Simulation summary

Within r2SCAN, Sc2CuAl3 (No. 194) is found to have an average Bader volume of Sc of 12.4 Å3, an average Bader volume of Cu of 22.4 Å3 and an average Bader volume of Al of 18.3 Å3.